{"compound": "ordered In0.5Al0.5P", "space_group": "P3m1", "system": "neutral v_In, 36-atom supercell", "method": "GGA-PBE", "remark": "doubtful", "net spin magnetisation per cell [Bohr magnetons]": 0.253, "maximum local spin moment [Bohr magnetons]": 0.134}
{"compound": "In2PAs", "space_group": "P-4m2", "system": "Pb substituting for In, 6.25% Pb", "method": "HSE", "net spin magnetisation per cell [Bohr magnetons]": 0.999, "maximum local spin moment [Bohr magnetons]": 0.055}
{"compound": "InAl5N6", "space_group": "R3", "system": "neutral Al vacancy (site 1 of 3), 24-atom cell", "method": "r²SCAN", "net spin magnetisation per cell [Bohr magnetons]": 3.002}
{"compound": "Ge3Si3N8", "space_group": "Pm", "system": "neutral Si vacancy (site 3 of 3), 28-atom cell", "method": "rev-vdW-DF2", "net spin magnetisation per cell [Bohr magnetons]": 3.992, "maximum local spin moment [Bohr magnetons]": 0.617}
{"compound": "O4TiV", "space_group": "Cmmm", "system": "neutral B_i, 24-atom supercell", "method": "HSE", "net spin magnetisation per cell [Bohr magnetons]": 7, "maximum local spin moment [Bohr magnetons]": 1.272}
{"compound": "AlBP2", "space_group": "P3m1", "system": "Ge_B (site 3 of 3), 1 out of 9", "method": "SCAN", "remark": "doubtful", "net spin magnetisation per cell [Bohr magnetons]": 0.125, "maximum local spin moment [Bohr magnetons]": 0.014}
{"compound": "AgAl2CuO4", "space_group": "P-6m2", "system": "N_O (next to 3 Al and 1 Cu), 1 out of 16", "method": "GGA-PBE", "net spin magnetisation per cell [Bohr magnetons]": 1.005, "maximum local spin moment [Bohr magnetons]": 0.232}
{"compound": "C", "space_group": "R-3m", "system": "neutral v_C (site 2 of 2), 36-atom supercell", "method": "rev-vdW-DF2", "remark": "doubtful: the moment doesn't fit the electron count, so bands are partly filled on this k-mesh", "net spin magnetisation per cell [Bohr magnetons]": 1.549, "maximum local spin moment [Bohr magnetons]": 0.233}
{"compound": "H2PbFe2As2O10", "space_group": "C2/m", "system": "Pt substituting for Fe, 25% Pt", "method": "GGA-PBE", "remark": "not the ground state", "net spin magnetisation per cell [Bohr magnetons]": 14, "maximum local spin moment [Bohr magnetons]": 3.709}
{"compound": "ordered Zr0.5Ti0.5O2", "space_group": "Cm", "system": "vanadium substituting for Ti (4-fold site), 25% V doping", "method": "GGA-PBE", "net spin magnetisation per cell [Bohr magnetons]": 1, "maximum local spin moment [Bohr magnetons]": 0.652}
{"compound": "α-NaS", "system": "Br_S (site 2 of 2), 16.7% Br doping", "method": "HSE03", "remark": "doubtful", "net spin magnetisation per cell [Bohr magnetons]": 0.333, "maximum local spin moment [Bohr magnetons]": 0.161}
{"compound": "GeO4Ti", "space_group": "Cmmm", "system": "N_O (next to 2 Ge and 1 Ti), 6.25% N doping", "method": "GGA-PBEsol", "net spin magnetisation per cell [Bohr magnetons]": 0.998, "maximum local spin moment [Bohr magnetons]": 0.556}
{"compound": "4H-SZn", "system": "In_Zn (site 2 of 2), 6.25% In doping", "method": "GGA-PBEsol", "remark": "doubtful: the moment doesn't fit the electron count, so bands are partly filled on this k-mesh", "net spin magnetisation per cell [Bohr magnetons]": 0.666, "maximum local spin moment [Bohr magnetons]": 0.114}
{"compound": "C2SiZr", "space_group": "P63mc", "system": "Sc_Zr, 25% Sc doping", "method": "rSCAN", "remark": "doubtful: the moment doesn't fit the electron count, so bands are partly filled on this k-mesh", "net spin magnetisation per cell [Bohr magnetons]": 0.673, "maximum local spin moment [Bohr magnetons]": 0.187}
{"compound": "CuNaO2", "space_group": "Cmcm", "system": "neutral Na_i, 32-atom supercell", "method": "MS2", "remark": "doubtful: the moment doesn't fit the electron count, so bands are partly filled on this k-mesh", "net spin magnetisation per cell [Bohr magnetons]": 0.835, "maximum local spin moment [Bohr magnetons]": 0.177}
{"compound": "ordered Ge0.5Si0.5O2", "space_group": "P21", "system": "neutral v_Ge, 24-atom supercell", "method": "PBE+D3", "net spin magnetisation per cell [Bohr magnetons]": 3.999, "maximum local spin moment [Bohr magnetons]": 0.787}
{"compound": "Mg2SiO4", "space_group": "P-3m1", "system": "N substituting for O (site 2 of 2), 12.5% N", "method": "r²SCAN", "net spin magnetisation per cell [Bohr magnetons]": 1, "maximum local spin moment [Bohr magnetons]": 0.543}
{"compound": "F8Na3Zr", "space_group": "Cmcm", "system": "neutral Zr_Na (site 2 of 2), 24-atom supercell", "method": "BLYP", "net spin magnetisation per cell [Bohr magnetons]": 1, "maximum local spin moment [Bohr magnetons]": 0.310}
{"compound": "ordered Ge0.9375Si0.0625", "space_group": "P3m1", "system": "neutral v_Ge (site 10 of 15), 48-atom supercell", "method": "r²SCAN", "remark": "doubtful", "net spin magnetisation per cell [Bohr magnetons]": 0.367, "maximum local spin moment [Bohr magnetons]": 0.041}
{"compound": "ordered Mg0.5Zn0.5O", "space_group": "Cm", "system": "neutral v_Zn (site 1 of 4), 32-atom supercell", "method": "AM05", "net spin magnetisation per cell [Bohr magnetons]": 2.001, "maximum local spin moment [Bohr magnetons]": 0.420}
{"compound": "Ge3N4O2Si", "space_group": "P1", "system": "neutral v_N (site 1 of 4), 30-atom supercell", "method": "r²SCAN", "remark": "doubtful", "net spin magnetisation per cell [Bohr magnetons]": 1}
{"compound": "GaInSeTe", "space_group": "P-6m2", "system": "Hg_In, 1 out of 8", "method": "PBE+D3", "remark": "doubtful: a missing or small moment may come from starting with too little spin, or none", "net spin magnetisation per cell [Bohr magnetons]": 0.000, "maximum local spin moment [Bohr magnetons]": 0.000}
{"compound": "Pb2ZrTiO6", "space_group": "Pmm2", "system": "neutral Ti-on-Pb antisite, 30-atom cell", "method": "r²SCAN", "net spin magnetisation per cell [Bohr magnetons]": 2, "maximum local spin moment [Bohr magnetons]": 0.761}
{"compound": "calcite-type BO3Sc", "system": "Si_B, 1 out of 8", "method": "GGA-PBEsol", "net spin magnetisation per cell [Bohr magnetons]": 0.999, "maximum local spin moment [Bohr magnetons]": 0.231}